With r2SCAN+rVV10, we obtain for the reaction Mo(PhEt)2 → C16H19Mo* + H* (by C-H scission, on the surface's metal atoms; Mo(PhEt)2 = bis(ethylbenzene)molybdenum) at a full inhibitor layer of butanethiol (bound by BuSH → C4H9S* + ½ H2; 5.6 per nm²), less one molecule per cell, on bare TiN(100) (1.78 nm² cell) (remark: not checked against measurements; a structure isn't fully relaxed; from a constrained structure, not a true saddle; its electronic state is in doubt; the reference layer relaxed to a lower form) an activation barrier (from the adsorbed state) of 3.56 eV.

With PBEsol, we obtain for a (110) superlattice of perovskite SrTiO3 and LaScO3 (1 and 1 cation planes in turn, stress-free) (remark: not checked against measurements) an energy relative to 0.5 perovskite SrTiO3 + 0.5 perovskite LaScO3 of 33.3 meV per formula unit.

With r2SCAN+rVV10, we obtain for Si2Cl6 adsorbed on OH-terminated amorphous SiO2 (4.1 OH nm⁻²) (surface cell area 1.45 nm²) (remark: one patch of a glass that a learned potential made; the slab has a lower form) a change in the cell's dipole moment on adsorption (positive if its positive end points outward) of 0.04 e Å, a zero-point correction to the adsorption energy of 0.02 eV and a harmonic entropy of adsorption (250 °C, 1 bar) of -174 J/(mol K).

Calculations on a Mn_Hf center in HfN [Fm-3m, #225] with r²SCAN yield a Bader charge of Mn of 1.24 e, a magnetic moment of Mn of 4.08 μB, a relaxation volume of -1.2 Å³ and a shortest Mn-N distance of 2.29 Å.

Calculations on substitutional Sc on the Ir site at the (111) intrinsic stacking fault in Ir [Fm-3m, #225] with r²SCAN yield a Bader charge of Sc (on the site nearest the fault plane) of 1.60 e, a distance from Sc to its nearest atom (on the site nearest the fault plane) of 2.726 Å, a Bader charge of Sc (far from the fault) of 1.60 e, a distance from Sc to its nearest atom (far from the fault) of 2.728 Å and a relaxation volume (far from the fault) of 3.0 Å³.

With B2GP-PLYP-D3(BJ)//ωB97X-D3(BJ), we obtain for the gas-phase dissociative electron attachment e⁻ + Si(OMe)3(O2CH) → Si(OMe)3 + O2CH⁻ (remark: not checked against measurements) a thermochemical threshold energy at 0 K of 2.02 eV.

With r2SCAN ΔSCF on r2SCAN+rVV10 geometries, we obtain for a surface Si atom (bonded to 3 Co and 2 Si, and to N of the adsorbate; level with the adsorbate-free surface's top heavy atom; one of 2 alike) beside reacted Sn(NMe2)4 (split into C6H18N3Sn (on Co and Si) and C2H6N (on Si)) on clean CoSi2(111) with the surface stacking sequence Si/Co/Si (at a coverage of 0.91/nm²) (remark: its lab check passed, but had no case like this; other products may be lower) a core-level Si 2p3/2 binding energy (from the Fermi level, calibrated to one measured line) of 99.42 eV, a core-level Si 2p3/2 binding-energy shift (relative to the substrate's own line) of 0.03 eV, an initial-state part of the Si 2p3/2 shift (relative to the substrate's own line) of 0.05 eV and a final-state (screening) part of the Si 2p3/2 shift (relative to the substrate's own line) of -0.02 eV.

With r2SCAN-D4//ωB97X-D3(BJ), we obtain for the gas-phase ion-pair formation e⁻ + Sn(tBu)(NMe2) → Sn(tBu)⁺ + NMe2⁻ + e⁻ (remark: not checked against measurements) a thermochemical threshold energy at 0 K of 8.65 eV.